First-principles data

HSE06//r2SCAN+rVV10 gives F-substituted bixbyite In2O3(111) (initially bare, 1.7 O nm⁻² replaced, 2 F for each) (A = 1.78 nm² per surface cell) a surface-modification-induced change in vacuum level relative to the electrostatic potential at the slab center of 0.46 eV.
rev-vdW-DF2//r2SCAN+rVV10 gives initially bare amorphous Al2O3, after replacing 0.9 O per nm² by 2 Cl each (1.11 nm² cell) (remark: a rebuilt layer, which a real surface needn't reach; one patch of a glass that a learned potential made) a surface-modification-induced change in vacuum level relative to the electrostatic potential at the slab center of 0.62 eV.
rev-vdW-DF2//r2SCAN+rVV10 predicts that dimerized Si0.5Ge0.5(100) (2×1) with one Cl at each end of every dimer, after O adsorption at an areal density of 0.8 atoms per nm² (A = 1.23 nm² per surface cell) (remark: a rebuilt layer, which a real surface needn't reach; one random arrangement of the alloy; r2SCAN+rVV10 missed its lab check on level shifts) has a surface-modification-induced change in vacuum level relative to the electrostatic potential at the slab center of 0.00 eV.
HSE06//r2SCAN+rVV10 predicts that 4H-SiC(0001), with one H on each top Si atom, after adsorbing 1.0 O per nm² (A = 0.98 nm² per surface cell) (remark: on the hexagonally stacked one of this polytype's two terraces; r2SCAN+rVV10 missed its lab check on level shifts) has a surface-modification-induced change in vacuum level relative to the electrostatic potential at the slab center of -0.09 eV.
rev-vdW-DF2//r2SCAN+rVV10 gives Cl-substituted a-InGaZnO4 (initially bare, 7.7 O nm⁻² replaced, 2 Cl for each) (A = 1.16 nm² per surface cell) (remark: a rebuilt layer, which a real surface needn't reach; one patch of a glass that a learned potential made) a surface-modification-induced change in vacuum level relative to the electrostatic potential at the slab center of 1.33 eV.
rev-vdW-DF2//r2SCAN+rVV10 gives Si(110), with one H on each top Si atom, after replacing 4.8 H per nm² by Br (1.25 nm² cell) (remark: r2SCAN+rVV10 missed its lab check on level shifts) a surface-modification-induced change in vacuum level relative to the electrostatic potential at the slab center of 0.68 eV.
rev-vdW-DF2//r2SCAN+rVV10 predicts that HF/Ge(100) at a coverage of 4.7 HF per nm², starting from the clean p(2×2) buckled-dimer surface (A = 1.28 nm² per surface cell) (remark: a rebuilt layer, which a real surface needn't reach; r2SCAN+rVV10 missed its lab check on level shifts) has a surface-modification-induced change in vacuum level relative to the electrostatic potential at the slab center of 0.60 eV.
HSE06//r2SCAN+rVV10 gives a restructured amorphous Si3N4 surface bearing NH2 and NH following uptake of 5.2 HF per nm² (A = 1.16 nm² per surface cell) (remark: a rebuilt layer, which a real surface needn't reach; one patch of a glass that a learned potential made) a surface-modification-induced change in vacuum level relative to the electrostatic potential at the slab center of 0.27 eV.
RPBE//r2SCAN+rVV10 gives an initially uncovered monoclinic-phase HfO2 (-111) facet following adsorption of 5.3 HF per square nanometre (A = 1.31 nm² per surface cell) (remark: a rebuilt layer, which a real surface needn't reach) a surface-modification-induced change in vacuum level relative to the electrostatic potential at the slab center of -0.01 eV.
r2SCAN+rVV10 predicts that low-quartz SiO2(0001), initially bare with surface Si-O-Si linkages, after 3.5 O per square nanometer are each substituted with 2 F (A = 1.44 nm² per surface cell) (remark: a rebuilt layer, which a real surface needn't reach) has a surface-modification-induced change in vacuum level relative to the electrostatic potential at the slab center of 0.54 eV.
rev-vdW-DF2//r2SCAN+rVV10 predicts that AlN(0001) with 4.0 × 10¹⁴ HF/cm² adsorbed on an initial termination of 75% Al–NH2 and 25% Al–NH3 (A = 1.00 nm² per surface cell) (remark: the polar slab has an unscreened field) has a surface-modification-induced change in vacuum level relative to the electrostatic potential at the slab center of 0.55 eV.
rev-vdW-DF2//r2SCAN+rVV10 predicts that H adsorbed on clean InP(110), coverage 1.4 nm⁻² (A = 1.47 nm² per surface cell) (remark: r2SCAN+rVV10 missed its lab check on level shifts) has a surface-modification-induced change in vacuum level relative to the electrostatic potential at the slab center of -0.27 eV.